YbAgS2 (I41/amd) by r²SCAN+rVV10 => max. atomic moment 0.59 μ_B, magnetization 0.09 T, magnitude of the spin polarisation P at the Fermi energy 86 %, energy by which FM order is favored over the best competing order 4 meV per magnetic atom
Ga7Te10 (R32) by r2SCAN meta-GGA => theoretical direct gap Eg^dir 1.21 eV
vanadium manganese boride VMnB3 (Cmcm) by r2SCAN meta-GGA => crystal density 5.55 g/cm³, cohesive energy per atom 5.82 eV/atom, Fermi-level density of states 0.237 per eV per atom
NiTe (R-3m) by r²SCAN+rVV10 => shear modulus 22 GPa, Young modulus 57 GPa
SrVTeO6 (P-31c) by r2SCAN meta-GGA => ΔEf -2.23 eV/atom
scandium titanium oxide Sc2Ti3O9 (C2/m) by r²SCAN+rVV10 => ΔEf -3.34 eV/atom
lead telluride PbTe3 (P4/mmm) by HSE06+D3 => ΔEf -0.14 eV/atom
Zn2GeS4 (I-4), neutral Va_S center, S-rich by r2SCAN meta-GGA => defect formation energy 2.38 eV
wurtzite-derived Mg2PN3 by r2SCAN meta-GGA => crystal density 3.12 g/cm³, energy relative to competing phases -244 meV/atom, cohesive energy per atom 4.65 eV/atom
ScW(PO4)3 (R-3) by HSE06 hybrid DFT => theoretical direct gap Eg^dir 3.85 eV
zirconium tantalum nitride ZrTa3N6 (P2_1/m), (30-1) face, slab: large by r2SCAN meta-GGA => DFT-r2SCAN adsorption energy of atomic hydrogen -0.617 eV
Cu2ZnIn2S5 (C2221) by HSE06 hybrid DFT => theoretical direct gap Eg^dir 1.46 eV
Ti2FeRu2Rh3B2 (Pbam), (230) surface by r2SCAN meta-GGA => surface formation energy 2.72 J m⁻²
barium titanium oxide Ba3Ti3O8 (Cmcm), neutral Va_O center, O-rich by r2SCAN meta-GGA => defect formation energy 5.64 eV
cesium zinc bromide CsZnBr3 (C2/c) by r²SCAN+rVV10 => ΔEf -1.45 eV/atom
Ru-In compound RuIn2 (Fm-3m), (110) face by r2SCAN meta-GGA => WF 4.33 eV